DFT results

## O vacancy plus added NH near the interface between amorphous HfO2 and the amorphous In2O3 beneath it, z = 5.4 Å into amorphous HfO2, with z = 0 at interface 1
HISS results
remark: one site in one model; a metastable level in HSE06; the passivant doesn't stay bonded at the defect; the defect moves or rebonds away from this site; a nearby site is lower; a lower state of another sort isn't counted; includes a wider rearrangement of the stack; its depth differs with its charge; the same calculation in HSE06 missed its lab check
thermodynamic transition level ε(+3/+2) relative to the valence band maximum of amorphous In2O3: 1.90 eV